Computed values

crystal; method; reacting Re-Cl bond length in reactant 1 [Å]; first-reactant Mayer bond order for the Re–Cl bond that undergoes reaction; Hirshfeld charge of Re in the first reactant [e]
the gas-phase insertion ReCl5 + SiH2 → Re(SiH2Cl)Cl4; ωB97X-D3(BJ); 2.29; 1.04; 0.46